First-principles data

Calculations on CaFeLa2O6 [R-3, No. 148] with PBEsol yield an energy of formation of -2.79 eV per atom.

With PBE, we obtain for HfNb2O8W [Cmm2, No. 35] (remark: doubtful: it includes the strain energy of another functional's geometry) an energy of formation of -2.54 eV per atom.

With PBE+D3(BJ), we obtain for Al4SSe2Te [P3m1, No. 156] an energy of formation of -0.59 eV per atom.

Calculations on GeO3Zr [Pm-3m, No. 221] with SevenNet-l3i5 (machine-learned potential) yield an energy of formation of -1.93 eV per atom.

Calculations on Ge5SiN8 [I-4] with PBE yield an energy of formation of -0.11 eV per atom.

With PET-OMat-S (machine-learned potential), we obtain for NiCu3 [Cmme] an energy of formation of 0.05 eV per atom.

With PBEsol, we obtain for K2Mg5Sn3 [I4/mmm, No. 139] an energy of formation of -0.24 eV per atom.

With PBEsol, we obtain for CoNiRu2Si8 [Cm, No. 8] an energy of formation of -0.48 eV per atom.